First-principles data

At the r2SCAN level, Hf1 N8 Ti7 in Fm3̄m shows a shear modulus of elasticity of 194 GPa and a Young's modulus of 477 GPa.
At the r2SCAN level, Al1 Pt2 in Pmma shows a shear modulus of elasticity of 95 GPa and a Young's modulus of 250 GPa.
According to r2SCAN, Ba1 O6 Si1 Te1 in P312 has a shear modulus of elasticity of 56 GPa and a Young's modulus of 145 GPa.
At the r²SCAN+rVV10 level, Al1 C1 Y3 in Pm3̄m shows a shear modulus of elasticity of 71 GPa and a Young's modulus of 166 GPa.
At the r²SCAN+rVV10 level, Ag1 Cl3 Mg1 in R3̄ shows a shear modulus of elasticity of 10 GPa and a Young's modulus of 27 GPa.
At the r2SCAN level, Ca5 Ge3 O11 in P1̄ shows a shear modulus of elasticity of 33 GPa and a Young's modulus of 88 GPa.
According to r²SCAN+rVV10, monoclinic Sr₂CdWO₆ has a shear modulus of elasticity of 56 GPa and a Young's modulus of 150 GPa.
According to r²SCAN+rVV10, Cd1 La2 Ni2 in P4/mbm has a shear modulus of elasticity of 24 GPa and a Young's modulus of 64 GPa.
According to r²SCAN+rVV10, O1 Sb1 Sc3 in Pm3̄m has a shear modulus of elasticity of 12 GPa and a Young's modulus of 35 GPa.
According to r2SCAN, O32 Pd23 Ru1 Sr8 in I4̄m2 has a shear modulus of elasticity of 70 GPa and a Young's modulus of 184 GPa.
At the r²SCAN+rVV10 level, WC-type molybdenum monocarbide shows a shear modulus of elasticity of 258 GPa and a Young's modulus of 628 GPa.
At the r2SCAN level, Sc5MgAl3 in P63/mcm shows a shear modulus of elasticity of 53 GPa and a Young's modulus of 127 GPa.
At the r2SCAN level, Fe8 Ta1 Zr3 in P3m1 shows a shear modulus of elasticity of 88 GPa and a Young's modulus of 219 GPa.
According to r²SCAN+rVV10, Sc3HgO in Pm-3m has a shear modulus of elasticity of 85 GPa and a Young's modulus of 205 GPa.
At the r2SCAN level, Ba3PdZn2 in C2/m shows a shear modulus of elasticity of 7 GPa and a Young's modulus of 19 GPa.
At the PBEsol level, Ga2 N1 Ta3 in P4₁32 shows a shear modulus of elasticity of 111 GPa and a Young's modulus of 286 GPa.
According to r2SCAN, Al2 Co3 Ga2 in R3̄m has a shear modulus of elasticity of 79 GPa and a Young's modulus of 199 GPa.
According to r²SCAN+rVV10, In1 La1 Ni1 in P6̄2m has a shear modulus of elasticity of 27 GPa and a Young's modulus of 72 GPa.
At the r²SCAN+U level, n = 3 Ruddlesden-Popper Ca₄Mn₃O₁₀ shows a shear modulus of elasticity of 94 GPa and a Young's modulus of 239 GPa.
At the r2SCAN level, La2NiBi in Pnma shows a shear modulus of elasticity of 28 GPa and a Young's modulus of 70 GPa.
At the r2SCAN level, ZrSn2 in Fddd shows a shear modulus of elasticity of 61 GPa and a Young's modulus of 150 GPa.
At the r2SCAN level, Co15GaB16 in Cm shows a shear modulus of elasticity of 142 GPa and a Young's modulus of 369 GPa.
At the r2SCAN level, Ir1 Pt15 Se16 in Fmmm shows a shear modulus of elasticity of 25 GPa and a Young's modulus of 71 GPa.
At the r2SCAN level, Al1 B2 W2 in Cmmm shows a shear modulus of elasticity of 154 GPa and a Young's modulus of 388 GPa.
At the r2SCAN level, Ca4 Ir1 O6 in R3̄c shows a shear modulus of elasticity of 47 GPa and a Young's modulus of 125 GPa.
According to r²SCAN+rVV10, ZnWB4C16N16 in P-3m1 has a shear modulus of elasticity of 9 GPa and a Young's modulus of 24 GPa.
At the r2SCAN level, AgCdInS3 in P21 shows a shear modulus of elasticity of 16 GPa and a Young's modulus of 43 GPa.
According to r2SCAN, Os1 Si24 Ta11 in C2 has a shear modulus of elasticity of 154 GPa and a Young's modulus of 367 GPa.
At the PBEsol level, Ge3 La1 V1 in P6₃/mmc shows a shear modulus of elasticity of 77 GPa and a Young's modulus of 188 GPa.
According to r²SCAN+rVV10, As1 Au1 Sr1 in P6₃/mmc has a shear modulus of elasticity of 38 GPa and a Young's modulus of 96 GPa.
According to r2SCAN, In1 Sc1 Te2 in R3̄m has a shear modulus of elasticity of 23 GPa and a Young's modulus of 56 GPa.
According to r2SCAN, Ce1 Ge1 O1 Zn1 in P4/nmm has a shear modulus of elasticity of 52 GPa and a Young's modulus of 125 GPa.